MgScInS$_{4}$ (space group Imma), Se substitutional on S (Se$_{\mathrm{S}}$) (next to 1 In, 2 Mg and 1 Sc), site fraction 1/16 by DFT (r2SCAN) → cell parameter a 7.554 Å, lattice parameter b 7.599 Å, cell parameter along the c axis 10.76 Å, average of the 4 shortest interatomic distances from the doping site 2.629 Å, relative variation of the volume per atom 0.923 %
MoTaS$_{4}$ (space group P$\bar{6}$m2) by r2SCAN+rVV10 → cell parameter a 3.253 Å, cell parameter along the c axis 12.34 Å
Cd$_{6}$SeTe$_{5}$ (space group C2), Cl substitutional on Te (Cl$_{\mathrm{Te}}$) (site 2 of 3), site fraction 1/15 by DFT (PBEsol) → cell parameter a 7.589 Å, lattice parameter b 4.503 Å, cell parameter along the c axis 20.44 Å, average of the 4 shortest interatomic distances from the doping site 2.844 Å, relative variation of the volume per atom -0.257 %
LaBiAl$_{2}$O$_{6}$ (space group Imm2) by DFT (r2SCAN) → cell parameter a 5.377 Å, lattice parameter b 7.543 Å, cell parameter along the c axis 5.423 Å
Y$_{3}$Sb$_{2}$Te (space group P$\bar{3}$m1) by DFT (r2SCAN) → cell parameter a 4.384 Å, cell parameter along the c axis 10.74 Å, crystal density 5.925 g/cm³, nearest-neighbor distance averaged over all atoms 3.070 Å, shortest interatomic distance 3.038 Å
MgLa4Co (space group F-43m) by DFT (r2SCAN) → cell parameter a 14.18 Å [observed: a = 14.284 Å (Gd4RhIn type)]
ScFe8Al3 (space group P3m1), In substituting for Al (next to 4 Al and 12 Fe), 1 in 9 by DFT (r2SCAN) → cell parameter a 4.884 Å, cell parameter along the c axis 7.882 Å, average of the 16 shortest interatomic distances from the doping site 2.906 Å, relative variation of the volume per atom 1.373 %
titanite-type CaGe2O5 (space group C2/c), V substituting for Ca, 1 in 4 by hybrid DFT (HSE06) → cell parameter a 6.472 Å, lattice parameter b 8.777 Å, cell parameter along the c axis 6.900 Å, average of the 7 shortest interatomic distances from the doping site 2.378 Å, relative variation of the volume per atom -1.977 %